DFT results

A Zn atom (bonded to 6 O; 3.37 Å from the defect) at interstitial H (charge +1; as a hydroxyl; nearest metals Ga at 2.4 Å, Zn at 2.5 Å, Zn at 2.6 Å, In at 2.9 Å and Zn at 2.9 Å) in amorphous InGaZnO4 (cooled at 270 K/ps) was studied in DFT-r2SCAN (remark: not checked against measurements; a learned potential made the glass; includes a lasting rearrangement of the glass; without the cell's charged background, about 0.2 eV higher per unit of positive charge; with the core hole its sign may differ), where its Zn 1s binding energy shift in the initial-state approximation, relative to the Zn mean in the pristine film equals -0.24 eV and its initial-state ΔBE(Zn 1s) vs. the same atom without the defect equals 0.12 eV.
Within DFT-r2SCAN, a Zn atom (bonded to 4 O; to 5 O without the defect; 2.42 Å from the defect) at an O vacancy (charge +2; the missing O was bonded to 1 In, 1 Ga and 2 Zn; nearest metals Zn at 2.4 Å, In at 2.5 Å, Zn at 2.7 Å, Zn at 2.9 Å and Ga at 3.0 Å) in amorphous In-Ga-Zn oxide (In:Ga:Zn = 1:1:2) (remark: not checked against measurements; a learned potential made the glass; includes a lasting rearrangement of the glass; without the cell's charged background, about 0.2 eV higher per unit of positive charge; with the core hole its sign may differ) is found to have a Zn 1s binding energy shift in the initial-state approximation, relative to the Zn mean in the pristine film of 0.45 eV and an initial-state ΔBE(Zn 1s) vs. the same atom without the defect of 0.64 eV.
A Zn atom (bonded to 4 O; 3.02 Å from the defect) at an O vacancy holding one H (charge +1; as H on metal; the missing O was bonded to 2 Ga and 2 Zn; nearest metals Zn at 1.8 Å, Zn at 2.0 Å, Ga at 2.5 Å, Zn at 3.0 Å and Ga at 3.0 Å) in non-crystalline Ga-Zn oxide of metal composition Ga:Zn = 1:1 was studied in DFT-r2SCAN (remark: not checked against measurements; a learned potential made the glass; without the cell's charged background, about 0.2 eV higher per unit of positive charge; with the core hole its sign may differ), where its Zn 1s binding energy shift in the initial-state approximation, relative to the Zn mean in the pristine film equals -0.18 eV and its initial-state ΔBE(Zn 1s) vs. the same atom without the defect equals -0.03 eV.
A Zn atom (bonded to 4 O; 2.81 Å from the defect) at an O vacancy holding two H (charge +2; as one H on metal and a hydroxyl; the missing O was bonded to 2 In and 2 Zn; nearest metals Zn at 1.8 Å, Zn at 2.3 Å, In at 2.5 Å, In at 2.6 Å and Zn at 2.8 Å) in non-crystalline In-Zn oxide of metal composition In:Zn = 1:3 was studied in DFT-r2SCAN (remark: not checked against measurements; a learned potential made the glass; without the cell's charged background, about 0.2 eV higher per unit of positive charge; with the core hole its sign may differ), where its Zn 1s binding energy shift in the initial-state approximation, relative to the Zn mean in the pristine film equals 0.13 eV and its initial-state ΔBE(Zn 1s) vs. the same atom without the defect equals 0.34 eV.
Within DFT-r2SCAN, a Zn atom (with a share of the trapped electrons; neighbours O at 1.92 and 1.97 Å; nearest metal Zn at 2.39 Å; 1.49 Å from the defect) at an O vacancy (charge 0; the missing O was bonded to 4 Zn; nearest metals Zn at 1.5 Å, Zn at 1.8 Å, Zn at 1.9 Å, Zn at 2.8 Å and Zn at 3.3 Å) in amorphous multicomponent oxide with In, Ga and Zn cations in a mole ratio of 1:1:4 (remark: not checked against measurements; a learned potential made the glass; with the core hole its sign may differ) is found to have a Zn 1s binding energy shift in the initial-state approximation, relative to the Zn mean in the pristine film of 1.39 eV and an initial-state ΔBE(Zn 1s) vs. the same atom without the defect of 1.29 eV.
Within DFT-r2SCAN, a Zn atom (bonded to 3 O and 1 H; to 4 O without the defect; 1.72 Å from the defect) at an O vacancy holding one H (charge +1; as H on metal; the missing O was bonded to 2 In and 2 Zn; nearest metals Zn at 1.8 Å, Zn at 1.9 Å, In at 2.2 Å, In at 2.6 Å and Ga at 3.4 Å) in amorphous multicomponent oxide with In, Ga and Zn cations in a mole ratio of 2:1:2 (remark: not checked against measurements; a learned potential made the glass; without the cell's charged background, about 0.2 eV higher per unit of positive charge; with the core hole its sign may differ) is found to have a Zn 1s binding energy shift in the initial-state approximation, relative to the Zn mean in the pristine film of 1.15 eV and an initial-state ΔBE(Zn 1s) vs. the same atom without the defect of 0.64 eV.
A Zn atom (bonded to 4 O; 3.86 Å from the defect) at an O vacancy holding one H (charge +1; as H on metal; the missing O was bonded to 4 In; nearest metals In at 2.0 Å, In at 2.3 Å, In at 2.4 Å, In at 2.4 Å and In at 3.4 Å) in amorphous In-Ga-Zn oxide (In:Ga:Zn = 3:1:2) was studied in DFT-r2SCAN (remark: not checked against measurements; a learned potential made the glass; the structure isn't a minimum in HSE06; includes a lasting rearrangement of the glass; without the cell's charged background, about 0.2 eV higher per unit of positive charge; with the core hole its sign may differ), where its Zn 1s binding energy shift in the initial-state approximation, relative to the Zn mean in the pristine film equals 0.33 eV and its initial-state ΔBE(Zn 1s) vs. the same atom without the defect equals 0.07 eV.
A Zn atom (bonded to 4 O; to 5 O without the defect; 2.49 Å from the defect) at an O vacancy (charge 0; the missing O was bonded to 1 Ga and 3 Zn; nearest metals Zn at 2.1 Å, Zn at 2.1 Å, Zn at 2.5 Å, Ga at 2.6 Å and Ga at 3.1 Å) in amorphous In-Ga-Zn oxide (In:Ga:Zn = 1:3:6) was studied in DFT-r2SCAN (remark: not checked against measurements; a learned potential made the glass; with the core hole its sign may differ), where its Zn 1s binding energy shift in the initial-state approximation, relative to the Zn mean in the pristine film equals 0.42 eV and its initial-state ΔBE(Zn 1s) vs. the same atom without the defect equals 0.13 eV.
Within DFT-r2SCAN, a Zn atom (bonded to 4 O; 3.11 Å from the defect) at interstitial H (charge +1; as a hydroxyl; nearest metals Zn at 2.3 Å, Zn at 2.3 Å, In at 2.6 Å, Ga at 2.8 Å and In at 3.0 Å) in amorphous multicomponent oxide with In, Ga and Zn cations in a mole ratio of 2:1:1 (remark: not checked against measurements; a learned potential made the glass; without the cell's charged background, about 0.2 eV higher per unit of positive charge; with the core hole its sign may differ) is found to have a Zn 1s binding energy shift in the initial-state approximation, relative to the Zn mean in the pristine film of 0.25 eV and an initial-state ΔBE(Zn 1s) vs. the same atom without the defect of 0.06 eV.
Within DFT-r2SCAN, a Zn atom (bonded to 4 O; 3.26 Å from the defect) at interstitial H (charge -1; as H on metal; nearest metals Ga at 1.5 Å, Ga at 2.7 Å, In at 2.8 Å, Ga at 3.0 Å and Ga at 3.0 Å) in amorphous In-Ga-Zn oxide (In:Ga:Zn = 1:2:1) (remark: not checked against measurements; a learned potential made the glass; usually not the lowest form at this charge; includes a lasting rearrangement of the glass; without the cell's charged background, about 0.2 eV higher per unit of positive charge; with the core hole its sign may differ) is found to have a Zn 1s binding energy shift in the initial-state approximation, relative to the Zn mean in the pristine film of -0.21 eV and an initial-state ΔBE(Zn 1s) vs. the same atom without the defect of 0.10 eV.
Within DFT-r2SCAN, a Zn atom (bonded to 5 O; 3.54 Å from the defect) at interstitial H (charge +1; as a hydroxyl; nearest metals In at 2.6 Å, In at 2.7 Å, Zn at 2.9 Å, In at 3.2 Å and In at 3.3 Å) in amorphous multicomponent oxide with In, Ga and Zn cations in a mole ratio of 4:2:3 (remark: not checked against measurements; a learned potential made the glass; without the cell's charged background, about 0.2 eV higher per unit of positive charge; with the core hole its sign may differ) is found to have a Zn 1s binding energy shift in the initial-state approximation, relative to the Zn mean in the pristine film of -0.06 eV and an initial-state ΔBE(Zn 1s) vs. the same atom without the defect of 0.04 eV.
A Zn atom (bonded to 4 O; 3.85 Å from the defect) at interstitial H (charge -1; as a hydroxyl; nearest metals Zn at 2.3 Å, Zn at 2.4 Å, Zn at 2.4 Å, Zn at 2.5 Å and In at 2.8 Å) in non-crystalline In-Zn oxide of metal composition In:Zn = 1:5 was studied in DFT-r2SCAN (remark: not checked against measurements; a learned potential made the glass; it may ionize in a larger cell; metals trap two of the electrons, and in HSE06 such forms are almost never as stable as charge +1; without the cell's charged background, about 0.2 eV higher per unit of positive charge; with the core hole its sign may differ), where its Zn 1s binding energy shift in the initial-state approximation, relative to the Zn mean in the pristine film equals 0.12 eV and its initial-state ΔBE(Zn 1s) vs. the same atom without the defect equals 0.07 eV.
A Zn atom (bonded to 4 O; 2.32 Å from the defect) at interstitial H (charge +1; as a hydroxyl; nearest metals Zn at 2.3 Å, Zn at 2.4 Å, In at 2.4 Å, Zn at 2.4 Å and In at 2.8 Å) in non-crystalline In-Zn oxide of metal composition In:Zn = 1:2 was studied in DFT-r2SCAN (remark: not checked against measurements; a learned potential made the glass; without the cell's charged background, about 0.2 eV higher per unit of positive charge; with the core hole its sign may differ), where its Zn 1s binding energy shift in the initial-state approximation, relative to the Zn mean in the pristine film equals -0.05 eV and its initial-state ΔBE(Zn 1s) vs. the same atom without the defect equals 0.25 eV.
A Zn atom (bonded to 4 O; to 5 O without the defect; 3.15 Å from the defect) at an O vacancy holding one H (charge -1; as H on metal; the missing O was bonded to 3 Ga; nearest metals Ga at 1.9 Å, Ga at 1.9 Å, Ga at 2.3 Å, Zn at 3.2 Å and Ga at 3.3 Å) in non-crystalline Ga-Zn oxide of metal composition Ga:Zn = 2:1 was studied in DFT-r2SCAN (remark: not checked against measurements; a learned potential made the glass; metals trap two of the electrons, and in HSE06 such forms are almost never as stable as charge +1; without the cell's charged background, about 0.2 eV higher per unit of positive charge; with the core hole its sign may differ), where its Zn 1s binding energy shift in the initial-state approximation, relative to the Zn mean in the pristine film equals 0.20 eV and its initial-state ΔBE(Zn 1s) vs. the same atom without the defect equals 0.37 eV.
Within DFT-r2SCAN, a Zn atom (bonded to 4 O; 3.99 Å from the defect) at an O vacancy (charge 0; the missing O was bonded to 1 Ga and 3 Zn; nearest metals Zn at 1.5 Å, Ga at 1.7 Å, Zn at 2.0 Å, Zn at 3.1 Å and Zn at 3.2 Å) in non-crystalline Ga-Zn oxide of metal composition Ga:Zn = 1:2 (remark: not checked against measurements; a learned potential made the glass; with the core hole its sign may differ) is found to have a Zn 1s binding energy shift in the initial-state approximation, relative to the Zn mean in the pristine film of -0.28 eV and an initial-state ΔBE(Zn 1s) vs. the same atom without the defect of -0.24 eV.
A Zn atom (bonded to 4 O; to 3 O without the defect; 2.51 Å from the defect) at interstitial H (charge -1; as a hydroxyl; nearest metals In at 2.5 Å, Zn at 2.5 Å, In at 2.9 Å, Zn at 3.0 Å and In at 3.2 Å) in amorphous multicomponent oxide with In, Ga and Zn cations in a mole ratio of 2:2:1 was studied in DFT-r2SCAN (remark: not checked against measurements; a learned potential made the glass; metals trap two of the electrons, and in HSE06 such forms are almost never as stable as charge +1; includes a lasting rearrangement of the glass; without the cell's charged background, about 0.2 eV higher per unit of positive charge; with the core hole its sign may differ), where its Zn 1s binding energy shift in the initial-state approximation, relative to the Zn mean in the pristine film equals 0.10 eV and its initial-state ΔBE(Zn 1s) vs. the same atom without the defect equals -0.37 eV.
A Zn atom (bonded to 3 O; 3.66 Å from the defect) at an O vacancy holding one H (charge +1; as H on metal; the missing O was bonded to 4 Zn; nearest metals Zn at 1.8 Å, Zn at 1.9 Å, Zn at 1.9 Å, Zn at 2.7 Å and Ga at 3.8 Å) in non-crystalline Ga-Zn oxide of metal composition Ga:Zn = 1:5 was studied in DFT-r2SCAN (remark: not checked against measurements; a learned potential made the glass; without the cell's charged background, about 0.2 eV higher per unit of positive charge; with the core hole its sign may differ), where its Zn 1s binding energy shift in the initial-state approximation, relative to the Zn mean in the pristine film equals 0.66 eV and its initial-state ΔBE(Zn 1s) vs. the same atom without the defect equals 0.01 eV.
Within DFT-r2SCAN, a Zn atom (bonded to 3 O; to 4 O without the defect; 2.47 Å from the defect) at an O vacancy holding two H (charge +2; as one H on metal and a hydroxyl; the missing O was bonded to 2 In, 1 Ga and 1 Zn; nearest metals Ga at 1.8 Å, In at 2.2 Å, Zn at 2.5 Å, In at 2.5 Å and In at 3.6 Å) in amorphous In-Ga-Zn oxide (In:Ga:Zn = 2:3:1) (remark: not checked against measurements; a learned potential made the glass; without the cell's charged background, about 0.2 eV higher per unit of positive charge; with the core hole its sign may differ) is found to have a Zn 1s binding energy shift in the initial-state approximation, relative to the Zn mean in the pristine film of 0.90 eV and an initial-state ΔBE(Zn 1s) vs. the same atom without the defect of 0.62 eV.